First-principles data

rhombohedral Al6Ge5 (R-3c) | r²SCAN+rVV10 | shear modulus: 50 GPa | Young's modulus: 123 GPa
hexagonal Fe3GaSi2 (P6/mmm) | r2SCAN | shear modulus: 97 GPa | Young's modulus: 240 GPa
Ba2SrO3 (P-3m1) | r²SCAN+rVV10 | shear modulus: 44 GPa | Young's modulus: 111 GPa
rhombohedral CdGaSbTe (R3m) | r²SCAN+rVV10 | shear modulus: 23 GPa | Young's modulus: 59 GPa
cubic Ru2WZn (Fm-3m) | r2SCAN | shear modulus: 128 GPa | Young's modulus: 334 GPa
monoclinic Ag2GeS2Te (Cc) | r2SCAN | shear modulus: 13 GPa | Young's modulus: 37 GPa
hexagonal C2GaV3 (P63/mmc) | PBEsol | shear modulus: 155 GPa | Young's modulus: 376 GPa
rhombohedral Cu3K3P2 (R-3m) | r²SCAN+rVV10 | shear modulus: 15 GPa | Young's modulus: 39 GPa
monoclinic CoNi2Sn4 (C2/m) | r2SCAN | shear modulus: 55 GPa | Young's modulus: 143 GPa
TiTaRu2 (Fm-3m) | r2SCAN | shear modulus: 94 GPa | Young's modulus: 250 GPa
cubic Laves phase Cr2Hf, non-spin-polarized | r2SCAN | shear modulus: 72.5 GPa | Young's modulus: 194 GPa
FeAs2 (Pnnm) | r2SCAN | shear modulus: 127 GPa | Young's modulus: 297 GPa
rhombohedral N2SrZr (R-3m) | r2SCAN | shear modulus: 117 GPa | Young's modulus: 283 GPa
orthorhombic Cs2HgSe2 (Pbam) | r²SCAN+rVV10 | shear modulus: 7 GPa | Young's modulus: 18 GPa
tetragonal Ag2AlBO4 (I-4) | r2SCAN | shear modulus: 46 GPa | Young's modulus: 127 GPa
cubic MoRuV2 (Fm-3m) | r2SCAN | shear modulus: 123 GPa | Young's modulus: 319 GPa